Computed values

| Compound | Symmetry | Case | Functional | Remark | Result |
|---|---|---|---|---|---|
| titanium dioxide(0 0 1) | Pnma | 13.5-Å-thick slab | GGA-PBEsol | - | mean nearest-neighbour distance 1.834 Å; vertical distance between the film's topmost and bottommost nuclei 12.26 Å; min. internuclear distance 1.776 Å |
| Y4As3F3 | P2/m | O substituting for F (2-fold site), 16.7% O | GGA-PBE | doubtful | total spin magnetic moment of the cell 0.330 μ_B; maximum local spin moment 0.042 μ_B |
| PtNi3Si4 | Pm | Au substituting for Ni (site 2 of 3), 16.7% Au | r²SCAN | - | D(E) averaged from about 0.4 eV below to about 0.4 eV above EF 0.291 states/eV per atom |
| c-boron nitride(1 1 0) | - | 16.6-Å-thick slab | GGA-PBEsol | doubtful: it includes the strain energy of another functional's geometry | surface energy σ 3.1 J/m² |